DFT results

Calculations on an O atom (bonded to 1 In, 1 Ga and 1 Zn; 3.21 Å from the defect) at an O vacancy (charge 0; the missing O was bonded to 2 In, 1 Ga and 1 Zn; nearest metals Ga at 1.8 Å, In at 2.1 Å, In at 2.1 Å, Zn at 2.5 Å and Ga at 3.5 Å) in amorphous In-Ga-Zn oxide (In:Ga:Zn = 5:1:3) with DFT-r2SCAN (remark: such values missed their lab check; a learned potential made the glass) yield a NQCC C_Q for ¹⁷O of 5.14 MHz and a ηQ of 0.16.